Calculated properties

Calculations on W₃ReS₄Te₄ [Pm] with LDA yield an electronic density of states near the Fermi level (within about 0.4 eV) of 0.362 states/eV per atom. Calculations on Hf2S2TeSe [P3m1] with PBE+D3(BJ) yield an electronic density of states near the Fermi level (within about 0.4 eV) of 0.167 states/eV per atom. Calculations on GeBiSbTe₄ [C2/m] with PBEsol (remark: doubtful: the average over energy may be far from the value at the Fermi level itself, and can even change the other way) yield an electronic density of states near the Fermi level (within about 0.4 eV) of 0.435 states/eV per atom. With revPBE, we obtain for Ti5S8 [C2/m] (+1.2% biaxial strain in the (001) plane) an electronic density of states near the Fermi level (within about 0.4 eV) of 0.605 states/eV per atom. With PBEsol, we obtain for Co6HfZr2Si6 [C2/m] an electronic density of states near the Fermi level (within about 0.4 eV) of 0.581 states/eV per atom. Calculations on NbMoN2 [P-3m1] with PBE yield an electronic density of states near the Fermi level (within about 0.4 eV) of 0.378 states/eV per atom. Calculations on Fe₂WMoO₈ [P2] with PBE yield an electronic density of states near the Fermi level (within about 0.4 eV) of 0.478 states/eV per atom, a DOS spin polarization near EF of -99.51 % and a maximum spin magnetic moment on a single atom of 3.620 μB. With r2SCAN, we obtain for ZrTi6PtSi8 [Pm] (+0.75% uniaxial strain along [001]) an electronic density of states near the Fermi level (within about 0.4 eV) of 0.478 states/eV per atom, a strain-induced change in total energy of 0.184 meV atom⁻¹ and a σ_uniaxial (tensile > 0) of 0.631 GPa.